Calculated properties

Ga2Ti3N (space group P4_132, cubic), substitutional phosphorus impurity at the nitrogen site (PN), 1/4 substitution
functional: BEEF-vdW
density of states within about 0.4 eV of the Fermi energy: 0.705 states/eV per atom

TaRu5 (space group C2/c), neutral Ru-on-Ta antisite, 36-atom cell
functional: AM05
density of states within about 0.4 eV of the Fermi energy: 1.013 states/eV per atom

Pd3Au2In2 (space group R-3m), neutral In vacancy, 28-atom cell
functional: r2SCAN-L
density of states within about 0.4 eV of the Fermi energy: 0.387 states/eV per atom

Ga2S2Te (space group C2/m, monoclinic)
functional: rMS-RPBEl
density of states within about 0.4 eV of the Fermi energy: 0.253 states/eV per atom

Ti8C2N3 (space group C2/m), neutral N vacancy (site 2 of 2), 26-atom cell
functional: DFT (LDA)
density of states within about 0.4 eV of the Fermi energy: 0.625 states/eV per atom

Zn6Sr5 (space group C2/m, monoclinic), substitutional magnesium impurity at the zinc site (MgZn) (site 3 of 3), 1/18 substitution
functional: N12
density of states within about 0.4 eV of the Fermi energy: 0.827 states/eV per atom

IrWNbTa2 (space group Fmm2, orthorhombic)
functional: rMS-RPBEl
density of states within about 0.4 eV of the Fermi energy: 0.617 states/eV per atom

ordered Sn0.1875Ge0.8125 (space group Cm, monoclinic)
functional: BEEF-vdW
density of states within about 0.4 eV of the Fermi energy: 0.110 states/eV per atom

Sc3Cu2Ga3 (space group Cmcm)
functional: HISS
density of states within about 0.4 eV of the Fermi energy: 0.372 states/eV per atom

Ti2SiMoC4 (space group P3m1, trigonal), neutral titanium on the molybdenum site (TiMo) (site 2 of 2), simulation box of 48 atoms
functional: DFT-HSE06
density of states within about 0.4 eV of the Fermi energy: 0.267 states/eV per atom

Al2Pt2MgCa (space group P-3m1, trigonal)
functional: DFT-r2SCAN
remark: doubtful
density of states within about 0.4 eV of the Fermi energy: 0.361 states/eV per atom

ordered Sn0.5Ge0.4375Si0.0625 (space group P1, triclinic), substitutional aluminum impurity at the tin site (AlSn) (site 3 of 8), 1/16 substitution
functional: DFT-r2SCAN
density of states within about 0.4 eV of the Fermi energy: 0.124 states/eV per atom

Sn3Ag2Au3 (space group P6_3/mcm, hexagonal)
functional: WC
density of states within about 0.4 eV of the Fermi energy: 0.325 states/eV per atom

WVNb2 (space group P4/mmm, tetragonal), neutral vanadium on the niobium site, simulation box of 32 atoms
functional: DFT-r2SCAN
remark: not the ground state; doubtful
density of states within about 0.4 eV of the Fermi energy: 1.220 states/eV per atom

Ni15Sn4Sb (space group P4/mmm), Bi substituting for Sn (site 1 of 2), 25% Bi
functional: DFT (LDA)
remark: doubtful: the average over energy may be far from the value at the Fermi level itself, and can even change the other way
density of states within about 0.4 eV of the Fermi energy: 0.651 states/eV per atom

ZnCa2NAs (space group P4/mmm, tetragonal), substitutional phosphorus impurity at the arsenic site (PAs), with 25% phosphorus
functional: DFT-PBEsol
density of states within about 0.4 eV of the Fermi energy: 0.104 states/eV per atom

Pt5Fe (space group P-62m, hexagonal), substitutional zinc impurity at the iron site (ZnFe), 1/6 substitution
functional: r2SCAN+rVV10
density of states within about 0.4 eV of the Fermi energy: 0.910 states/eV per atom
spin polarization near EF: -15.17 %
net spin magnetization integrated over the cell: 27.49 μ_B
maximum local spin moment: 3.558 μ_B

Ga8ZnNi6 (space group R-3, rhombohedral)
functional: r2SCAN+rVV10
density of states within about 0.4 eV of the Fermi energy: 0.295 states/eV per atom

Ni2Pt7Cu5W2 (space group I-42m, tetragonal)
functional: DFT-PBEsol
density of states within about 0.4 eV of the Fermi energy: 0.719 states/eV per atom
formation energy referenced to the P4/mmm phases of WPt6Ni and WCu6Ni: -78.06 meV/atom

MnVZr2Ge2 (space group P-4m2, tetragonal), substitutional chromium impurity at the manganese site (Cr_Mn), 1/4 substitution
functional: DFT-PBEsol
remark: doubtful
density of states within about 0.4 eV of the Fermi energy: 0.640 states/eV per atom
spin polarization near EF: 12.44 %
net spin magnetization integrated over the cell: 4.148 μ_B
maximum local spin moment: 2.313 μ_B

CuRh3Y2 (space group R-3m, rhombohedral), substitutional silver impurity at the copper site (AgCu), 1/4 substitution
functional: optPBE-vdW
density of states within about 0.4 eV of the Fermi energy: 0.757 states/eV per atom

V4MoPt5 (space group P4/mmm)
functional: r2SCAN+SOC
density of states within about 0.4 eV of the Fermi energy: 0.744 states/eV per atom

Ir3MoTi4 (space group I4/mmm, tetragonal), neutral iridium on the molybdenum site (IrMo), simulation box of 32 atoms
functional: DFT-r2SCAN
density of states within about 0.4 eV of the Fermi energy: 0.810 states/eV per atom

Ba2AuGa3Ge4 (space group P-4m2)
functional: r2SCAN+SOC
density of states within about 0.4 eV of the Fermi energy: 0.308 states/eV per atom